ordered W0.5Mo0.5N [No. 44], biaxially strained by +1.2% in the (001) plane by PBE → lattice parameter a 2.905 Å, b-axis lattice constant 5.819 Å, cell parameter along the c axis 4.934 Å, mass density 12.26 g/cm^3, mean nearest-neighbour distance 2.178 Å, shortest W–neighbor distance in the first coordination shell 2.190 Å